Simulation summary

tetragonal MgGaAlO4 [P4122, No. 91]
functional: r²SCAN
mean Mg Bader volume: 4.3 Å³
mean Ga Bader volume: 8.6 Å³
mean Al Bader volume: 3.2 Å³
mean O Bader volume: 12.8 Å³

rhombohedral Cs4SrSn3Se9 [R3, No. 146]
functional: r2SCAN+rVV10
mean Cs Bader volume: 39.1 Å³
mean Sr Bader volume: 20.0 Å³
mean Sn Bader volume: 21.3 Å³
mean Se Bader volume: 39.2 Å³